According to r2SCAN+rVV10, a single Cu adatom on W(110) with Au in a quarter of its top layer (remark: the added element's arrangement is assumed) has a nearest W neighbor distance at the minimum-energy binding site of 2.54 Å, an adatom z coordinate at its ground-state site, with the clean surface's topmost atom at z = 0 of 1.45 Å, a Bader charge in the ground-state adsorption site of -0.15 e and a size of the adatom's Hirshfeld spin moment at its lowest-energy binding site of 0.00 Bohr magnetons.
According to rev-vdW-DF2, a single Mo adatom on bare tetragonal W2N(001), of the β-Mo2N type (remark: the adatom is metastable, as it's lower once it enters or rearranges the surface; the surface is metastable, as it has a lower form) has a nearest W neighbor distance at the minimum-energy binding site of 2.55 Å, an adatom z coordinate at its ground-state site, with the clean surface's topmost atom at z = 0 of 1.35 Å, a Bader charge in the ground-state adsorption site of -0.06 e and a size of the adatom's Hirshfeld spin moment at its lowest-energy binding site of 0.00 Bohr magnetons.
According to r2SCAN+rVV10, an isolated Cu adatom on a pseudomorphic W monolayer on Mo(110) (remark: the added element's arrangement is assumed) has a nearest W neighbor distance in the transition-state geometry of the most favorable hop of 2.48 Å, an adatom height at the transition state of the easiest hop, relative to the clean surface's outermost atom of 2.04 Å, a Bader partial charge at the lowest-barrier hop's transition state of -0.16 e and an unsigned Hirshfeld spin moment of the adatom in the transition state for the easiest hop of 0.00 Bohr magnetons.